Simulation summary

r2SCAN+rVV10 gives Ba8Bi5Te [I-4] a plasma frequency of 1.29 eV, a rms Fermi velocity of 1.98 ×10⁵ m/s, a resistivity times mean free path of 65.4 ×10⁻¹⁶ Ω m², a lowest plasma frequency of 1.27 eV, a highest plasma frequency of 1.34 eV and a resistivity times mean free path along best axis of 60.8 ×10⁻¹⁶ Ω m².
r2SCAN predicts that MgHfCuAu [No. 216] has a plasma frequency of 4.91 eV, a rms Fermi velocity of 6.04 ×10⁵ m/s and a resistivity times mean free path of 13.2 ×10⁻¹⁶ Ω m².
r2SCAN predicts that Y₄Ni₂Ru [No. 12] has a plasma frequency of 3.26 eV, a rms Fermi velocity of 3.66 ×10⁵ m/s, a resistivity times mean free path of 17.9 ×10⁻¹⁶ Ω m², a lowest plasma frequency of 2.61 eV, a highest plasma frequency of 3.95 eV and a resistivity times mean free path along best axis of 13.1 ×10⁻¹⁶ Ω m².
r2SCAN gives ScWSi [No. 62] a plasma frequency of 3.12 eV, a rms Fermi velocity of 3.92 ×10⁵ m/s, a resistivity times mean free path of 20.5 ×10⁻¹⁶ Ω m², a lowest plasma frequency of 2.47 eV, a highest plasma frequency of 3.64 eV and a resistivity times mean free path along best axis of 14.1 ×10⁻¹⁶ Ω m².